## Hf6CrSb2 (P-62m, no. 189)
r2SCAN + SOC results
chromium orbital moment m_orb for S ∥ c: -0.085 μB
Cr orbital magnetic moment (spin quantization axis along a): -0.103 μB

## KAmPo2 (R-3m, no. 166)
HSE06 results
calculated electronic band gap: 0.00 eV

## BaPt2Cu3 (P6/mmm, no. 191)
r2SCAN results
NN Pt–Cu separation: 2.58 Å
NN Ba–Pt separation: 3.18 Å

## Sr2ZnSi2 (C2/m, no. 12)
r2SCAN results
shear modulus G: 36.1 GPa
modulus of elasticity in tension: 86.5 GPa
Poisson coefficient: 0.20
D_calc: 3.87 g/cm3
bulk modulus (K): 46.9 GPa
universal anisotropy: 0.38